Calculated properties

Formula	Space group	Theory	Calculated energy band gap [eV]
monoclinic Sn₃SSeTe	C2, #5	BEEF-vdW	0.00
Mg6TiSe8	Fm-3m	DD-RSH-CAM	2.23
orthorhombic Bi₂Zr₃Sb	Cmcm, #63	LDA	0.00
orthorhombic tribromofluoromethane	Pnma, #62	PBEsol0	5.40